Computed values

With PBEsol, we obtain for the GaAl$_{2}$AsSb$_{2}$(1 0 0) surface (space group I-4m2, tetragonal) (10.6 Å thin film) a VBM depth below vacuum of 4.75 eV. Calculations on Ag$_{3}$PtCu$_{2}$Al$_{10}$ (space group Amm2, orthorhombic) with r²SCAN yield a heat of formation of -0.11 eV per atom. Calculations on Co$_{2}$AgCu$_{2}$Al$_{5}$ (space group Cm, monoclinic) with HSE06 (remark: doubtful: it includes the strain energy of another functional's geometry) yield a heat of formation of -0.14 eV per atom. Calculations on Re substituting for W in wolframite-type MgWO4 (space group P2/c) (1 in 4) with OFR2 (remark: doubtful: differences from other cells or methods may come from unequal k-meshes, smearings or other settings) yield a maximum spin magnetic moment on a single atom of 0.682 μ_B. With MS1, we obtain for the (110) surface of Mg2STe (space group I-42d) (6.4 Å film) a surface formation energy of 0.48 J m-2. Calculations on the (101) surface of Sc4ZrCu5 (space group P4/mmm) (12.6 Å film) with r2SCAN+rVV10 yield a calculated energy gap of 0.00 eV. Calculations on YZrN$_{2}$ (space group R-3m, rhombohedral) with r2SCAN+SOC yield a DOS within ~0.4 eV of E$_{F}$ of 0.218 states/eV per atom. Calculations on v$_\text{Te}^{0}$ (site 3 of 3) in In$_{5}$Ga$_{3}$Te$_{3}$Se$_{5}$ (space group P1, triclinic) (32 atoms per supercell, pure elements as reference) with LDA (remark: doubtful: it includes the strain energy of another functional's geometry) yield a formation enthalpy of 2.01 eV. Calculations on Ga$_\text{Mg}$ in KMgAgSe$_{2}$ (space group C2/m, monoclinic) (sublattice concentration 1/6) with HSE06 yield a calculated largest eigenvalue gap in the neighborhood of the Fermi level of 1.943 eV and a calculated highest occupied to lowest unoccupied eigenvalue gap of 0.000 eV. With HSE06, we obtain for the (010) surface of ScNbO4 (space group C2/c) (10.5 Å film) (remark: doubtful: the cells may differ in a second way, such as a distortion that only some of them made, so their differences needn't come from the stated change) a surface formation energy of 0.97 J m-2. Calculations on a neutral Pd vacancy in Zr4PdAg (space group P4/mmm) (24-atom cell, from the pure elements) with MS-B86bl (remark: doubtful: it includes the strain energy of another functional's geometry) yield a formation enthalpy of 2.32 eV. With vdW-DF3-opt2, we obtain for v$_\text{Te}^{0}$ in ordered CaTe$_{0.75}$Se$_{0.25}$ (space group Pm-3m, cubic) (32 atoms per supercell, pure elements as reference) (remark: doubtful: it includes the strain energy of another functional's geometry) a formation enthalpy of 4.16 eV. Calculations on Al substituting for Ti in A15 Ti3Ir (space group Pm-3n) (1 in 24) with PET-OMat-S (machine-learned potential) yield a substitutional energy of -0.26 eV. With SOGGA11, we obtain for aluminum antimonide (AlSb) (remark: doubtful) a static dielectric constant κ of 14.0. Measurements on AlSb (F-43m) find a static permittivity of 11 (zincblende). With r²SCAN, we obtain for Sc5BiSe4 (space group Immm) a DOS within ~0.2 eV of E$_{F}$ of 0.562 states/eV per atom. With r2SCAN+D3(BJ), we obtain for P$_\text{O}$ (site 1 of 3) in InWO$_{4}$F (space group C2/m, monoclinic) (sublattice concentration 1/16) a net spin magnetisation per cell of 1 μ_B and a maximum spin magnetic moment on a single atom of 0.460 μ_B. Calculations on the PtAuAg$_{2}$(1 1 0) surface (space group Pmm2, orthorhombic) (4.6 Å thin film) with PBEsol yield a DOS within ~0.2 eV of E$_{F}$ of 0.506 states/eV per atom. With HSE06, we obtain for Hg$_{4}$Zn$_{2}$Se$_{3}$Te$_{2}$S (space group Cm, monoclinic) (remark: doubtful: it includes the strain energy of another functional's geometry) a ΔH$_{mix}$ relative to Hg$_{4}$Zn$_{2}$Se$_{3}$Te$_{3}$ (P3m1) and Hg$_{4}$Zn$_{2}$Se$_{3}$S$_{3}$ (P3m1) of 7.033 meV atom⁻¹. Calculations on H$_\text{i}^{0}$ in phosphonium bromide (PH$_{4}$Br) (space group P4/nmm, tetragonal) (48-atom supercell) with vdW-DF-cx (remark: doubtful: differences from other cells or methods may come from unequal k-meshes, smearings or other settings) yield a maximum spin magnetic moment on a single atom of 0.272 μ_B. With r²SCAN, we obtain for the VCrFeSi(1 1 0) surface (space group F-43m, cubic) (8.0 Å thin film) (remark: doubtful) a total magnetic moment per atom of 0.58 Bohr magnetons per atom. Calculations on the (001) surface of RuNi4 (space group Immm) (12.4 Å film) with PBEsol yield an E$_{vac}$ − E$_{F}$ of 4.35 eV. With PBEsol, we obtain for Na$_{3}$TlI$_{4}$ (space group Cmmm, orthorhombic) a static dielectric constant κ of 9.6. With rVV10, we obtain for HfSbTe$_{4}$ (space group C2/m, monoclinic) an atomic volume of 32.9 Å³ per atom. With HSE06, we obtain for ordered Hg$_{0.5}$Zn$_{0.5}$Te (space group Pna2$_{1}$, orthorhombic) a calculated largest eigenvalue gap in the neighborhood of the Fermi level of 1.012 eV and a calculated highest occupied to lowest unoccupied eigenvalue gap of 1.012 eV.